Calculated properties

| compound | space group | system | functional | remark | result |
|---|---|---|---|---|---|
| Be₂GeSiN₄ | I4̄, tetragonal | - | r2SCAN | - | volume 8.8 Å³ per atom |
| SrTiO₃ (strontium titanium trioxide) | R3̄c, rhombohedral | strontium self-interstitial, under the most favorable growth conditions for the defect | r2SCAN with HSE06 band edges | By its imaginary polar vibration the perfect crystal would distort at 0 K, and these numbers are for the undistorted form | formation energy with Fermi level at valence band top (charge +2) 0.06 eV; formation energy with Fermi level at valence band top (charge +1) 3.46 eV; formation energy with Fermi level at valence band top (charge 0) 6.86 eV |